Calculated properties

The vacancy-tin pair (Vac_{Ga}–Sn_{Ga}) in zinc-blende gallium arsenide (#216) (charge 0, spin 1, about Cs symmetry, nucleus: As with 4 Ga at 2.45 to 2.48 Å, 6.84 Å from the atom with the most spin, mean of 2 alike) was studied in r²SCAN on HSE06 geometries (remark: probably depends on the cell's size; the isotropic part lacks core polarization; in a test radical the isotropic part was over 25% off the all-electron value), where its ⁷⁵As isotropic hfcc equals 9.07 MHz and its ⁷⁵As anisotropic hyperfine constant b (A∥ = a + 2b) equals 8.55 MHz.